wurtzite AlN co-doped with Ca (12.5% of cation sites) and Hf (12.5% of cation sites), fully relaxed, single Al36Ca6Hf6N48 SQS, single domain by DFT (r2SCAN) (remark: not checked against measurements) -> piezoelectric tensor element e33 1.86 C m⁻², piezoelectric tensor element e31 -0.63 C m⁻², piezoelectric tensor element e15 -0.27 C m⁻², e31,f piezoelectric coefficient of a substrate-clamped film -1.51 C m⁻²
polar orthorhombic (Pca21) Hf0.75Zr0.25O2 with uncompensated vacancies on 3.12% of the O sites, stress-free, one quasi-random Hf24Zr8O62 cell, single domain, axis 1 the long one and 3 along the polarization as counted from fluorite by DFT (r2SCAN) (remark: not checked against measurements) -> piezoelectric tensor element e33 -1.63 C m⁻², piezoelectric tensor element e31 -1.69 C m⁻², piezoelectric tensor element e32 -1.50 C m⁻², piezoelectric tensor element e15 -0.26 C m⁻², piezoelectric tensor element e24 0.64 C m⁻²
polar orthorhombic (Pca21) ZrO2 with Gd on 12.5% of the cation sites, Ti on 6.25% of the cation sites and compensating vacancies on 3.12% of the O sites, stress-free, one quasi-random Zr26Gd4Ti2O62 cell, single domain, axis 1 the long one and 3 along the polarization as counted from fluorite by DFT (PBEsol) (remark: not checked against measurements; the polar phase is strongly distorted) -> piezoelectric tensor element e33 -0.61 C m⁻², piezoelectric tensor element e31 -0.42 C m⁻², piezoelectric tensor element e32 -0.53 C m⁻², piezoelectric tensor element e15 0.06 C m⁻², piezoelectric tensor element e24 0.81 C m⁻²
Pca2_1 Hf0.5Zr0.5O2:Mg with 3.12% Mg on the cation sublattice and 1.56% compensating plus 3.12% uncompensated V_O on the O sublattice, fully relaxed, one Zr16Hf15MgO61 special quasirandom structure (SQS), single-domain, x_1 along the long axis and x_3 along P, with P referenced to fluorite by DFT (r2SCAN) (remark: not checked against measurements) -> piezoelectric tensor element e33 -1.14 C m⁻², piezoelectric tensor element e31 -1.04 C m⁻², piezoelectric tensor element e32 -1.19 C m⁻², piezoelectric tensor element e15 -0.04 C m⁻², piezoelectric tensor element e24 0.90 C m⁻²
polar orthorhombic (Pca21) HfO2 with Nd on 12.5% of the cation sites and compensating vacancies on 3.12% of the O sites, fully relaxed, one Hf28Nd4O62 special quasirandom structure (SQS), single-domain, x_1 along the long axis and x_3 along P, with P referenced to fluorite by DFT (r2SCAN) (remark: not checked against measurements; the polar phase is strongly distorted) -> piezoelectric tensor element e33 -0.45 C m⁻², piezoelectric tensor element e31 -0.52 C m⁻², piezoelectric tensor element e32 -0.65 C m⁻², piezoelectric tensor element e15 0.12 C m⁻², piezoelectric tensor element e24 0.67 C m⁻²
wurtzite AlN with B on 4.17% of the cation sites and Y on 4.17% of the cation sites, stress-free, one quasi-random Al44B2Y2N48 cell, single domain by DFT (r2SCAN) (remark: not checked against measurements) -> piezoelectric tensor element e33 1.50 C m⁻², piezoelectric tensor element e31 -0.56 C m⁻², piezoelectric tensor element e15 -0.30 C m⁻², e31,f piezoelectric coefficient of a substrate-clamped film -1.03 C m⁻²
wurtzite AlN co-doped with Li (8.33% of cation sites) and Hf (16.7% of cation sites), fully relaxed, single Al36Hf8Li4N48 SQS, single domain by DFT (PBEsol) (remark: not checked against measurements) -> piezoelectric tensor element e33 2.50 C m⁻², piezoelectric tensor element e31 -0.65 C m⁻², piezoelectric tensor element e15 -0.40 C m⁻², e31,f piezoelectric coefficient of a substrate-clamped film -2.05 C m⁻²
O-deficient orthorhombic Pca2_1 HfO2 with uncompensated vacancies on 1.56% of the O sites, Hf32O63 cell, single-domain (001) film at 0% equibiaxial strain, index 1 for the long axis and 3 for the direction of polarization with respect to fluorite by DFT (r2SCAN) (remark: not checked against measurements) -> piezoelectric tensor element e33 -1.38 C m⁻², piezoelectric tensor element e31 -1.72 C m⁻², piezoelectric tensor element e32 -1.43 C m⁻², piezoelectric tensor element e15 -0.27 C m⁻², piezoelectric tensor element e24 0.63 C m⁻²